Crystal & Symmetry & Method & Remark & Energy of mixing ΔE_mix (reference states: AlB5N6 and ScB5N6, both in space group P-62m) [meV atom⁻¹] \\
\hline
ScAlB10N12 & Imm2 & LDA & doubtful: it includes the strain energy of another functional's geometry & 16.39 \\